DFT results

crystal & space group & functional & result \\
\hline
orthorhombic Ba3Al2Sb4 & Pnma & r2SCAN+rVV10 & ratio of bulk to shear moduli (K/G) 1.78; speed of sound (longitudinal) 3.36 km s⁻¹; sound velocity v_T (shear mode) 1.91 km s⁻¹; mean sound speed 2.12 km s⁻¹; T_D 194 K; κ_L,min 0.38 W/m·K \\
tetragonal Ce2Ti2O5Se2 & I4/mmm & r2SCAN & shortest Ti–O bond length 1.79 angstrom; shortest Ce–O bond length 2.49 angstrom; shortest Ce–Se bond length 2.97 angstrom \\
trigonal RbHo(SO4)2 & P-3 & r2SCAN & DOS effective mass m_d* of the conduction band 0.59 m₀; N_C (300 K) 1.1e+19 cm⁻³; energy separation between the two lowest conduction bands 0.32 eV; hole mass 9.6 m₀; m*_DOS,h 19 m₀; hole effective density of states (Nv) at room temperature 2.1e+21 cm⁻³ \\
monoclinic Pt3P2 & C2/c & r2SCAN & average interband ε₂ between 800 and 2500 nm 44 \\
tetragonal Hf4RhIr3 & I4/mmm & r2SCAN & computed energy gap including spin-orbit interaction 0.00 eV \\
monoclinic ordered SrIn1.5Ga0.5 & Cm & r2SCAN & CIE 1976 lightness 83; color coordinate a* -3; colour coordinate b* -1; metric chroma C*_ab 3 \\
tetragonal CsK2Cu2Cl7 & I4/mmm & r2SCAN+rVV10 & total magnetic moment per atom 0.00 μB/atom \\
Na6CdCl8 & Fm-3m & r2SCAN & Na-site V_zz 0.138 ×10²¹ V/m²; Na-site field-gradient asymmetry parameter 0.47; absolute value of eQV_zz/h at the sodium nucleus 0.347 MHz; position of the highest-frequency peak in the sodium NQR spectrum 0.180 MHz; Cd-site V_zz 0.00 ×10²¹ V/m² \\
tetragonal NbVPd2 & P4/mmm & r2SCAN & total magnetic moment per atom 0.00 μB/atom \\
tetragonal Sr2Pd5As2 & P4/mmm & r2SCAN & abs. cross section per particle volume (small sphere in water, 400–700 nm) 21 μm²/μm³; abs. cross section per particle volume (small sphere in water, 700–1350 nm) 11 μm²/μm³ \\
monoclinic Ag7In2Ga2 & C2/m & r2SCAN & shortest Ag–Ga bond length 2.68 angstrom; d_NN(Ag–Ag) 2.77 angstrom; shortest Ag–In bond length 2.90 angstrom \\
monoclinic Ba3IrAu & P21/m & r2SCAN & single-crystal elastic constant C44 12.2 GPa; single-crystal elastic constant C55 6.9 GPa; single-crystal elastic constant C66 11.5 GPa; single-crystal elastic constant C15 -2.0 GPa; single-crystal elastic constant C25 0.0 GPa; single-crystal elastic constant C35 -4.9 GPa \\
orthorhombic Sc6Cu5Au & Cmmm & r2SCAN & position of the reflectivity dip 480 nm; reflectivity at the dip wavelength 26 % \\
orthorhombic Y2Au5Al8Si2 & Cmmm & r2SCAN & bare conduction-electron plasma energy E_p 4.86 eV; minimum Drude plasma frequency over polarization directions 3.24 eV; ħω of the lowest plasmon 15.35 eV; plasmonic quality factor −ε_1/ε_2 at 633 nm 0.54; percentage of solar radiation absorbed by an opaque slab 37 %; fraction of daylight transmitted by a 10-nm-thick film 43 % \\
hexagonal chromium diboride & P63/mmc & r2SCAN & imaginary part of the interband dielectric function at 3 eV 21; imaginary part of the interband dielectric function at 5 eV 9.6 \\
tetragonal YbZnGaAl2 & I4mm & r2SCAN & atomic volume 18.6 Å^3/atom \\
triclinic CsCuInP6O18 & P-1 & r2SCAN+U & shortest P–O bond length 1.47 angstrom; shortest Cu–O bond length 1.94 angstrom; shortest In–O bond length 2.14 angstrom; shortest Cs–O bond length 3.00 angstrom \\
tetragonal WIr8 & I4/mmm & r2SCAN & reflectivity (450 nm) 70 %; reflectivity (550 nm) 71 %; reflectivity (633 nm) 69 %; reflectivity (650 nm) 69 % \\
orthorhombic ordered ZnSn0.5Ge0.5N2 & Pmn21 & r2SCAN & average Bader charge of Zn 1.12 e; average Bader charge of Sn 2.04 e; average Bader charge of Ge 2.06 e; average Bader charge of N -1.59 e \\
orthorhombic La2Ni4Al3 & Cmce & r2SCAN & mean atoms-in-molecules (AIM) basin volume for La 20.7 Å3; mean atoms-in-molecules (AIM) basin volume for Ni 19.2 Å3; mean atoms-in-molecules (AIM) basin volume for Al 11.2 Å3 \\
C2H6CsF2Ga & C2/c & r2SCAN+rVV10 & average Bader charge of Cs 0.92 e; average Bader charge of Ga 1.61 e; average Bader charge of C -0.46 e; average Bader charge of H 0.00 e; average Bader charge of F -0.82 e \\
tetragonal Mg3AuZn2 & P4/mmm & r2SCAN & reflectivity (450 nm) 84 %; reflectivity (550 nm) 86 %; reflectivity (633 nm) 88 %; reflectivity (650 nm) 88 % \\
orthorhombic Sr2InGaO5 & Cmc21 & r2SCAN & ratio of bulk to shear moduli (K/G) 1.81; speed of sound (longitudinal) 5.66 km s⁻¹; sound velocity v_T (shear mode) 3.19 km s⁻¹; mean sound speed 3.55 km s⁻¹; T_D 443 K; κ_L,min 1.2 W/m·K \\
orthorhombic Zr3IrAl3 & Cmcm & r2SCAN & E_form -0.66 eV/atom \\
orthorhombic Rb4Cu3PuCl12 & Fmmm & r2SCAN+U+rVV10 & atomic volume 25.3 Å^3/atom \\
cubic perovskite SrFeO3 & Pm-3m & r2SCAN+U & single-crystal elastic constant C11 285 GPa; single-crystal elastic constant C12 104 GPa; single-crystal elastic constant C44 111 GPa \\
Rb2KCu2Cl7 & I4/mmm & r2SCAN+U+rVV10 & Cu-site field-gradient asymmetry parameter 0.00; absolute value of eQV_zz/h at the copper nucleus 50.3 MHz; position of the highest-frequency peak in the copper NQR spectrum 25.2 MHz \\
tetragonal ZrPdAl5 & P4/mmm & r2SCAN & electronic DOS at the Fermi energy 0.36 per eV per atom \\
monoclinic C12H10Br2CdN4S2 & C2/c & HSE06 & computed energy gap 2.17 eV \\
triclinic Hg3Bi4Sb2 & P-1 & r2SCAN+rVV10 & worst-axis ρ_0λ 61.1 ×10⁻¹⁶ Ω m² \\
triclinic WP4O13 & P-1 & r2SCAN+rVV10 & m*_DOS,h 9.7 m₀; hole effective density of states (Nv) at room temperature 7.6e+20 cm⁻³; energy separation between the two highest valence bands 0.00 eV \\
tetragonal MnRu4Al5 & P4/mmm & r2SCAN & E_form -0.66 eV/atom \\